Calculated properties

monoclinic hafnium(IV) oxide [P21/c, No. 14], Cu-on-Hf substitution, spin-polarized, total moment 1 μB at charge state 0 and 2 μB at charge state -1, not the lowest-energy structure but a metastable one at charge state 0 | DFT (r2SCAN) (remark: the same atoms are lower as another defect; may be a broken-symmetry spin state; the spin is unsure; such energies were too low in their lab check) | vertical transition energy for radiative electron capture, initial charge state 0 3.69 eV